First-principles data

surface reaction HCOOH* → HCO* + OH* on Rh(111) precovered with 1.9 (EtCp)/nm², 1.57 nm² surface supercell by r2SCAN+rVV10//rev-vdW-DF2 (remark: the same calculation in rev-vdW-DF2 missed its lab check on clean surfaces' barriers; the slab's lower magnetic state isn't used; the clean surface's cell may differ in width) => ΔE_a,app (covered − clean), with gas-phase reference states 0.00 eV
reaction Ru(C2H5)Cp(CO)2* → Ru(C2H5)(CO)2* + (Cp)* on Ru(10-15) precovered with 8.9 NH per nm², 1.69 nm² surface supercell by rev-vdW-DF2 (remark: this method missed its lab check on clean surfaces' barriers; the barrier may be too high, as the path starts above the reactants' lowest state; only an estimate, as no saddle converged; it binds differently on the clean surface; the clean surface's value is doubtful) => ΔE_a,app (covered − clean), with gas-phase reference states 3.83 eV
surface reaction CH3CH(CH3)OH(ads) → CH3CH(CH2)OH(ads) + H(ads) on Mo(110) precovered with 2.3 ethylcyclopentadienyl groups per nm², 1.75 nm² surface supercell by rev-vdW-DF2 (remark: this method missed its lab check on clean surfaces' barriers; the clean surface's cell may differ in width) => ΔE_a,app (covered − clean), with gas-phase reference states 0.71 eV